Computed values

Task: estimate the PBEsol result for hafnium-site scandium (Sc_{Hf}) in PtHfSi (Pnma) (substitution level 1/8).
Answer: substitution energy E_sub -0.15 eV

Task: estimate the r²SCAN result for tantalum-site titanium (Ti_{Ta}) in Au4Ta (I4/mmm) (substitution level 1/5).
Answer: substitution energy E_sub -0.77 eV

Q: What does PBEsol give for iron-site cobalt (Co_{Fe}) (next to 8 Al) in ordered FeGa0.25Al0.75 (Pmmm) (substitution level 1/16)?
A: The substitution energy E_sub is -0.58 eV.

Q: What does SevenNet-0 (machine-learned potential) give for phosphorus-site sulfur (S_{P}) in ZnAcPO (P4/nmm) (substitution level 1/8)?
A: The substitution energy E_sub is -0.70 eV.

Q: What does LDA give for Nb substituting for Sn (site 2 of 2) in SnSiGe2 (Pmc21) (1 in 8) (remark: doubtful: it includes the strain energy of another functional's geometry)?
A: The substitution energy E_sub is 2.37 eV.

Q: What does vdW-DF-C09 give for scandium-site lutetium (Lu_{Sc}) in Ga3Ir2Sc3 (P31m) (substitution level 1/9) (remark: doubtful: it includes the strain energy of another functional's geometry)?
A: The substitution energy E_sub is 0.20 eV.

Q: What does PBEsol give for gallium-site cadmium (Cd_{Ga}) (site 5 of 6) in AlGa6Sb7 (P1) (substitution level 1/12) (remark: doubtful)?
A: The substitution energy E_sub is 0.54 eV.

Task: estimate the r2SCAN+D3(BJ)-ATM result for bismuth-site tellurium (Te_{Bi}) in Bi2HgRb2Cs2 (R-3m) (substitution level 1/8).
Answer: substitution energy E_sub -0.67 eV

Task: estimate the r2SCAN+rVV10 result for fluorine-site chlorine (Cl_{F}) in MnSrF6 (R-3m) (substitution level 1/24).
Answer: substitution energy E_sub 2.85 eV

Task: estimate the r2SCAN+SOC result for molybdenum-site niobium (Nb_{Mo}) (14-fold site) in CrMo3 (P4/mmm) (substitution level 1/24).
Answer: substitution energy E_sub -0.31 eV

Task: estimate the SevenNet-0 (machine-learned potential) result for F substituting for O in CaCuO2 (P4/mmm) (1 in 16).
Answer: substitution energy E_sub -1.35 eV

Q: What does MACE-MPA-0 (machine-learned potential) give for silicon-site copper (Cu_{Si}) in tetragonal diplatinum silicide (substitution level 1/8) (remark: doubtful: the cell's symmetry or starting geometry may have kept it from a lower structure)?
A: The substitution energy E_sub is 2.00 eV.

Task: estimate the vdW-DF-C09 result for germanium-site lead (Pb_{Ge}) (site 1 of 3) in Sn2Ge3S2Se3 (Cm) (substitution level 1/9) (remark: doubtful: it includes the strain energy of another functional's geometry).
Answer: substitution energy E_sub -0.43 eV

Q: What does vdW-DF-cx give for gold-site cadmium (Cd_{Au}) (5-fold site) in CuAu3Ba2As4 (C222) (substitution level 1/9) (remark: doubtful: it includes the strain energy of another functional's geometry)?
A: The substitution energy E_sub is 0.13 eV.

Task: estimate the r2SCAN+rVV10 result for copper-site mercury (Hg_{Cu}) (site 2 of 3) in AlGaCu2O4 (Imm2) (substitution level 1/8).
Answer: substitution energy E_sub 1.99 eV

Task: estimate the PBEsol result for iron-site nickel (Ni_{Fe}) in iron dinitride (FeN2) (Pnnm) (substitution level 1/8).
Answer: substitution energy E_sub 0.56 eV

Task: estimate the PBEsol result for tellurium-site antimony (Sb_{Te}) (site 3 of 7) in Zn7HgSeTe7 (Pm) (substitution level 1/14).
Answer: substitution energy E_sub 1.06 eV

Q: What does PBEsol give for mercury-site silver (Ag_{Hg}) (next to 4 Te) in ordered HgSe0.5Te0.5 (R3m) (substitution level 1/16)?
A: The substitution energy E_sub is 0.36 eV.

Task: estimate the HSE06 result for indium-site cadmium (Cd_{In}) (site 6 of 6) in In3P2Sb (Cm) (substitution level 1/18) (remark: doubtful).
Answer: substitution energy E_sub 0.78 eV

Task: estimate the r²SCAN result for nitrogen-site oxygen (O_{N}) (next to 3 Hf and 3 Zr) in ZrHf3C3N (Cm) (substitution level 1/6).
Answer: substitution energy E_sub -1.77 eV

Q: What does r2SCAN+rVV10 give for rhodium-site iron (Fe_{Rh}) in Cu4RhTa (F-43m) (substitution level 1/4)?
A: The substitution energy E_sub is 1.71 eV.

Q: What does HSE06 give for titanium-site manganese (Mn_{Ti}) (14-fold site) in Ni3Ti5 (P4/mmm) (substitution level 1/20)?
A: The substitution energy E_sub is 2.75 eV.

Task: estimate the r²SCAN result for magnesium-site erbium (Er_{Mg}) in ilmenite-type magnesium metagermanate (substitution level 1/8).
Answer: substitution energy E_sub 0.36 eV

Task: estimate the BLYP result for Co substituting for Ru (next to 7 Ru and 6 Si) in Ru5Si3 (Pbam) (1 in 20) (remark: doubtful: it includes the strain energy of another functional's geometry).
Answer: substitution energy E_sub -0.29 eV

Q: What does r2SCAN+D3(BJ)-ATM give for oxygen-site sulfur (S_{O}) (2-fold site) in InWO4 (P2_1/c) (substitution level 1/16) (remark: doubtful: it includes the strain energy of another functional's geometry)?
A: The substitution energy E_sub is 3.72 eV.

Q: What does PBEsol give for tin-site indium (In_{Sn}) in Zr5BSn3 (P6_3/mcm) (substitution level 1/12)?
A: The substitution energy E_sub is 0.88 eV.

Task: estimate the AM05 result for tantalum-site hafnium (Hf_{Ta}) in Rh2TaMg (P4/mmm) (substitution level 1/8) (remark: doubtful: it includes the strain energy of another functional's geometry).
Answer: substitution energy E_sub -1.15 eV

Task: estimate the PET-MAD-S 1.6 (machine-learned potential) result for Mo substituting for Hf (13-fold site) in Hf3Te2 (I4/mmm) (1 in 15) (remark: doubtful: it includes the strain energy of another functional's geometry).
Answer: substitution energy E_sub 1.42 eV

Task: estimate the MACE-MPA-0 (machine-learned potential) result for copper-site silver (Ag_{Cu}) in In2Cu2S3Te (C2) (substitution level 1/8).
Answer: substitution energy E_sub 0.19 eV

Q: What does HSE06 give for iridium-site nickel (Ni_{Ir}) in Rh7Ir2 (P-31m) (substitution level 1/6) (remark: doubtful: it includes the strain energy of another functional's geometry)?
A: The substitution energy E_sub is 0.75 eV.

Q: What does r²SCAN give for Se substituting for Te (3-fold site) in In2Te3 (Cm) (1 in 21) (remark: doubtful: it includes the strain energy of another functional's geometry)?
A: The substitution energy E_sub is -0.33 eV.

Task: estimate the MACE-MPA-0 (machine-learned potential) result for germanium-site antimony (Sb_{Ge}) (site 1 of 5) in SnSi6C2Ge5 (P1) (substitution level 1/10) (remark: doubtful: it relaxed to a cell whose proportions differ from the given one's by over 8%).
Answer: substitution energy E_sub 0.46 eV